Computed values

tetragonal CuRu intermetallic (P4/mmm) by PBEsol (remark: doubtful: the cell and its end members may not have kept one structure) => alloy formation energy referenced to the Fm-3m phases of copper and ruthenium 336.5 meV/atom